Simulation summary

At the r2SCAN level, O-deficient, Mg-doped monoclinic HfO$_2$ (P21/c), 9.38% of cation sites holding Mg and 4.69% of O sites empty for charge neutrality (stress-free, one quasi-random Hf29Mg3O61 cell) (remark: not checked against measurements) shows an energy relative to the polar o-phase (Pca2_1) of -52.5 meV per formula unit.
According to r2SCAN, non-polar orthorhombic (Pbcn) HfO2 with Y on 6.25% of the cation sites, compensating vacancies on 1.56% of the O sites and uncompensated vacancies on 3.12% of the O sites (stress-free, one quasi-random Hf30Y2O61 cell) (remark: not checked against measurements; an electronic state is unsure) has an energy relative to the polar o-phase (Pca2_1) of 53.1 meV per formula unit.